Simulation summary

At the rev-vdW-DF2 level, TaMoTe4 (space group P-6m2) (-1.2% biaxial strain in the (0001) plane) shows a strain component in the direction normal to (0001) of 0.821 %.